Ba2P2O7 [C2/m] by r2SCAN+D3(BJ) -> heat of formation -2.94 eV/atom
Al2C [P6_3/mmc] by optB88-vdW -> heat of formation -0.15 eV/atom
In3Ga2P4As [Imm2] by r2SCAN -> heat of formation -0.40 eV/atom
ZnAgGaPt [P4mm] by vdW-DF3-opt2 -> heat of formation -0.14 eV/atom
IrRuNb6 [Pm-3] by PET-OMAD-S (machine-learned potential) -> heat of formation -0.30 eV/atom
Al2Zn4TiHf [P-6m2] by HSE06 (remark: doubtful: it includes the strain energy of another functional's geometry) -> heat of formation -0.02 eV/atom
Pb2BaO3 [C2/c] by LAK (remark: doubtful: it includes the strain energy of another functional's geometry) -> heat of formation -1.93 eV/atom
Mo3B4 [Immm] by PET-OMat-S (machine-learned potential) -> heat of formation -0.43 eV/atom
Pb2MgS2Se [I4/mmm] by WC (remark: doubtful: it includes the strain energy of another functional's geometry) -> heat of formation -0.78 eV/atom
In5CoLa [P4/mmm] by HSE06 -> heat of formation -0.27 eV/atom
Ti2WC3 [Amm2] by mBEEF (remark: doubtful: it includes the strain energy of another functional's geometry) -> heat of formation -0.10 eV/atom
Ga3Hf4Si5 [Cm] by r2SCAN+SOC (remark: doubtful: it includes the strain energy of another functional's geometry) -> heat of formation -0.52 eV/atom
barium metaplumbate [R-3] by LDA (remark: doubtful: it includes the strain energy of another functional's geometry) -> heat of formation -1.97 eV/atom
WNbSe3Te [P3m1] by rVV10 -> heat of formation -0.48 eV/atom
InB3P2As2 [Cm] by GAM -> heat of formation 0.20 eV/atom
In5B2Sb3As4 [R3m] by r2SCAN -> heat of formation 0.07 eV/atom
Zn3Au4Sc [P4/mmm] by HSE06 (remark: doubtful: it includes the strain energy of another functional's geometry) -> heat of formation -0.42 eV/atom
HfLiNO [P-6m2] by PBEsol -> heat of formation -2.22 eV/atom
ordered Ta0.5Nb0.5Mo4 [P-1] by r2SCAN -> heat of formation -0.09 eV/atom
Ir2VNb [P4/mmm] by TM -> heat of formation -0.53 eV/atom
Bi3O4I [P4/mmm] by MACE-MPA-0 (machine-learned potential) -> heat of formation -1.33 eV/atom
beryllium telluride [P4_2/mnm] by TM -> heat of formation -0.26 eV/atom
Zn3Ga3Si2TaO14 [P321] by WC (remark: doubtful: it includes the strain energy of another functional's geometry) -> heat of formation -2.03 eV/atom
ordered WSi0.5Ge0.5 [P2/m] by PBEsol -> heat of formation 0.28 eV/atom